First-principles data

Compound & Space group & Theory & Bulk modulus [GPa] \\
\hline
TiSi$_2$C$_3$ & P6$_3$mc & PET-MAD-S 1.6+D3(BJ) (machine-learned potential) & 199 \\
Mg$_2$CdSnS$_4$ & R3m & PET-MAD-S 1.6 (machine-learned potential) & 72 \\
MgSrCu$_2$ & P6$_3$/mmc & PET-OMAD-S (machine-learned potential) & 38 \\
LiZrRhGe & F$\bar{4}$3m & DFT-PBEsol & 148 \\
CaAuO$_2$ & C2/m & MACE-MPA-0 (machine-learned potential) & 76 \\
ordered SnS$_{0.5}$Se$_{1.5}$ & C2/m & PET-MAD-S 1.6+D3(BJ) (machine-learned potential) & 34 \\
Ag1 Ge1 In1 S4 & #82 & DFT-PBEsol & 33 \\
Cd5ZnTe3SSe2 & Cm & Stillinger-Weber (force field) & 51 \\
Fr2AuScBr2Cl4 & I4/mmm & PET-MAD-S 1.6 (machine-learned potential) & 20 \\
Ti4Nb4Se3S & I4mm & rVV10 & 68 \\
Nb$_2$TiMo & Fm$\bar{3}$m & hybrid DFT (HSE06) & 187 \\
SrMg$_2$Zr$_3$N$_6$ & C2/m & PET-OMAD-S (machine-learned potential) & 164 \\
CdHgSeTe & I212121 & PET-MAD-S 1.6+D3(BJ) (machine-learned potential) & 44 \\
Al5N2P2As & R3m & PET-OMat-S (machine-learned potential) & 95 \\
TaPtAl & F$\bar{4}$3m & PET-MAD-S 1.6 (machine-learned potential) & 172 \\
ordered CdAs$_{0.5}$P$_{1.5}$ & C2 & PET-MAD-S 1.6 (machine-learned potential) & 44 \\